DFT results

Hf2Nb2C2SeS (#156), 2:2 superlattice | vdW-DF-cx | density of states within about 0.4 eV of the Fermi level: 0.349 states/eV per atom